DFT results

hexagonal Zr$_{6}$SiSb$_{2}$ (P-62m, No. 189) by PBE → crystallographic density D$_{x}$ 6.93 g/cm^3, formation energy with respect to competing phases -36 meV/atom, cohesive energy (E$_{coh}$) 5.97 eV atom⁻¹, density of states at the Fermi energy 0.36 per eV per atom
orthorhombic CuZn$_{2}$GaTe$_{4}$ (Pmn2$_{1}$, No. 31) by r²SCAN → crystallographic density D$_{x}$ 5.75 g/cm^3, formation energy with respect to competing phases 12 meV/atom, cohesive energy (E$_{coh}$) 2.79 eV atom⁻¹
monoclinic CdNiF$_{4}$ (P2$_{1}$/c, No. 14) by r2SCAN+U → crystallographic density D$_{x}$ 5.29 g/cm^3, formation energy with respect to competing phases 34 meV/atom
Cs2PtAs2 (Cmcm) by r²SCAN → electronic contribution to the dielectric constant from r2SCAN 7.14
Ti8O11 (P1) by r2SCAN+U → ΔH$_{f}$ -2.98 eV atom⁻¹
tetragonal SmGa$_{4}$ (I4/mmm, No. 139) by r²SCAN (remark: 4f levels left out) → calculated bandgap energy 0.00 eV
orthorhombic AlPO$_{4}$ (C222, No. 21) by HSE06 → net magnetization 0.00 μB per atom
monoclinic Na$_{2}$MnSnTe$_{4}$ (C2, No. 5) by r2SCAN+rVV10 → crystallographic density D$_{x}$ 4.67 g/cm^3, formation energy with respect to competing phases 30 meV/atom, cohesive energy (E$_{coh}$) 3.03 eV atom⁻¹
trigonal HgCd$_{2}$F$_{6}$ (P-3m1, No. 164) by HSE06 → calculated direct gap E$_{g}$^dir 3.92 eV, crystallographic density D$_{x}$ 7.30 g/cm^3, formation energy with respect to competing phases 2 meV/atom
cubic VCo$_{6}$Be$_{16}$ (Fd-3m, No. 227) by r²SCAN (remark: the magnetic order is undecided) → largest site-resolved magnetic moment 1.06 Bohr magnetons, J$_{s}$ 0.33 T, magnitude of the spin polarisation of the Fermi-level density of states 28 %, E(lowest non-FM order) − E(FM) -1 meV per magnetic atom
rhombohedral CeB$_{2}$C (R-3m, No. 166) by PBE → incompressibility 160 GPa
MgCd2S3 (P-3m1) by r2SCAN+rVV10 → cell volume per atom 19.2 Å^3/atom
monoclinic LiAgAl$_{2}$S$_{4}$ (Pc, No. 7) by r2SCAN+rVV10 → calculated bandgap energy 3.40 eV
SmNi3Sn2 (P6/mmm) by PBE (remark: 4f moments left out) → net magnetization 0.00 μB per atom
tetragonal BaNdRu$_{2}$O$_{6}$ (P4/mmm, No. 123) by PBE → incompressibility 178 GPa
cubic AcGaO$_{3}$ (Pm-3m, No. 221) by r2SCANh → ΔH$_{f}$ -2.99 eV atom⁻¹